First-principles data

MGGAC gives Ti2Rh2AsP [P-4m2] a calculated band gap of 1.05 eV.